Computed values

formula, case, theory, remark, "vertical transition energy for radiative electron capture, initial charge state +2 [eV]"
baddeleyite-type hafnium(IV) oxide, "interstitial copper, total spin moment of 1 μB in the +2 charge state and 0 μB in the +1 charge state", r²SCAN, such energies were too low in their lab check, 1.54